A surface O atom (bonded to 2 La, and to C of the adsorbate; accepting an H bond from O; level with the adsorbate-free surface's top heavy atom) beside intact adsorbed hexafluoroacetylacetone (enol) on hydroxylated hexagonal La2O3(0001), with 10.0 OH per nm² (coverage 0.83 per nm²) was studied in PBEsol ΔSCF on r²SCAN+rVV10 geometries (remark: its lab check passed, but had no case like this; one of several forms of this termination; the surface is metastable, as it has a lower form; the substrate's O line converged slowly; a bond of the surface opens; a little less sure, as it converged slowly), where its O 1s relative binding energy (substrate line set to zero) equals 2.28 eV.

Within PBEsol on rescaled r²SCAN geometries, a freestanding [100]-oriented nanowire, 0.98 nm in diameter, of PtSi (space group Pnma) (28 atoms per unit cell, composition Pt14Si14) (remark: partly reconstructed from the ideal cut) is found to have a N(EF) of 0.242 states/(eV atom).

Within r²SCAN, an In atom (bonded to 5 O; 3.98 Å from the defect) at an O vacancy with one H 3.7 Å away (charge -1; as H on metal; the missing O was bonded to 1 In and 2 Zn; the metals nearest to the vacant site are Zn at 1.7 Å, In at 1.8 Å, Zn at 1.8 Å, Zn at 3.0 Å and In at 3.4 Å) in amorphous In-Zn-O with In:Zn = 2:1 (remark: not checked against measurements; a learned potential made the glass; it may ionize in a larger cell; metals trap two of the electrons, and in HSE06 such forms are almost never as stable as charge +1; without the cell's charged background, about 0.2 eV higher per unit of positive charge; with the core hole its sign may differ) is found to have an initial-state chemical shift of the In 1s binding energy from its mean in the defect-free film of -0.47 eV and an In 1s binding energy shift in the initial-state approximation, relative to the same atom without the defect of 0.03 eV.

the aqueous cleavage of the Si-O bond of Si(OH)2-O in the ring Si(OH)2O(SiH2O)3 (a cluster model of SiO2) by two HF (3 further explicit waters, etchant at 1 mol/L, its parts already together, associative path) was studied in LC-ωPBE-D3(BJ)/SMD//B3LYP-D4 (remark: this method missed its lab check), where its ΔG‡(25 °C, largest rise from reactants or any earlier minimum) equals 56.9 kJ/mol and its log₁₀(k_TST/s⁻¹) per bond (25 °C, [preassociated etchant] = 1 M) equals 2.8.

sigma-9 (114)[1-10] symmetric tilt grain boundary in bcc Mo containing Se (solute coverage of one atom per 0.84 nm²) was studied in RPBE (remark: the same calculation in r2SCAN missed its lab check), where its segregation energy at the most stable site, relative to a substitutional site in bulk Mo (negative = favorable segregation) equals -1.59 eV.

Within ωB97M-V//ωB97X-D3(BJ), the reactant complex of the gas-phase ligand exchange PtH2(CH3)Cp + AlH3 → PtH3Cp + AlH2(CH3) (singlet state) (remark: not checked against measurements) is found to have a relative enthalpy ΔH at 298 K (isolated reactants taken as zero) of -51.1 kJ/mol.

Within r²SCAN, an O atom (bonded to 3 In and 1 Zn; 3.96 Å from the defect) at an O vacancy holding one H (charge -1; as H on metal; the missing O was bonded to 4 Zn; nearest metals Zn at 1.8 Å, Zn at 1.8 Å, Zn at 2.0 Å, Zn at 2.1 Å and Zn at 2.9 Å) in amorphous In-Zn-O with In:Zn = 1:2 (remark: not checked against measurements; a learned potential made the glass; it may ionize in a larger cell; metals trap two of the electrons, and in HSE06 such forms are almost never as stable as charge +1; without the cell's charged background, about 0.2 eV higher per unit of positive charge; with the core hole its sign may differ) is found to have an initial-state chemical shift of the O 1s binding energy from its mean in the defect-free film of -0.17 eV and an O 1s binding energy shift in the initial-state approximation, relative to the same atom without the defect of -0.10 eV.

Within r²SCAN ΔSCF, Be on Ga's site next to interstitial F in wurtzite GaN (space group P63mc) (charge 0, atom: N with 1 F at 1.54 Å and 3 Ga at 1.94 to 2.00 Å, 1.5 Å from the defect) (remark: such values missed their lab check; less sure, as charge may have moved towards the hole) is found to have a N 1s binding energy shift with respect to the pristine bulk of 1.89 eV and a final-state contribution to the N 1s core-level shift relative to the perfect crystal of -0.28 eV.

Within RPBE, RuSi (space group Pm-3m) ([111] tensile test under a steady hydrostatic tensile preload of 2 GPa, otherwise free to deform, stress and strain zeroed after preloading) (remark: past the first instability in r2SCAN) is found to have a true stress at 37.5% elongation of 17.5 GPa, a true stress at 40% elongation of 17.4 GPa, a true stress at 42.5% elongation of 17.3 GPa and a true stress at 45% elongation of 16.9 GPa.

Within RPBE, a single Sn adatom on bare WC(0001), ending in W (remark: the same calculation in r2SCAN+rVV10 missed its lab check on barriers) is found to have a minimum activation energy for surface diffusion by hopping of 0.210 eV.

The band of the Si-O stretch of OH bonded to Si (mixed with the motion of the slab's own bonds; 4 modes per cell) at the reacting site before the step O-H* + SiH3(NiPr2) → O-SiH3* + HNiPr2 on amorphous SiO2 surface with 4.1 OH groups per nm² (1.5 nm² surface cell) was studied in r²SCAN+rVV10 (remark: such values missed their lab check in r2SCAN+rVV10; one small patch, and a learned potential made the glass), where its minimum harmonic wavenumber among the band's modes equals 947 cm-1, its harmonic wavenumber of the highest mode in the band equals 987 cm-1, its harmonic vibrational frequency for an electric field normal to the surface equals 978 cm-1 and its harmonic frequency ω as probed by a surface-parallel IR field equals 970 cm-1.

Within PBE0-D3(BJ) on a saddle from the learned potential OrbMol-v2, the gas-phase ligand exchange Ni(Me-amd)2 + BH3 → NiH(Me-amd) + BH2N(C(CH3)(NCH3))(CH3) (Me-amd: N,N'-dimethylacetamidinate) (remark: not checked against measurements; DFT didn't confirm this saddle) is found to have a ZPE-uncorrected energy of TS 2 of 2 relative to separated reactants, triplet path of -78.5 kJ/mol.